[MACE-MPA-0+D3(BJ) (machine-learned potential)] wolframite-type TaGaO4 (#13), +2.4% biaxial strain in the (001) plane (remark: without LO-TO splitting): highest-frequency Γ mode without LO–TO splitting = 782 cm^-1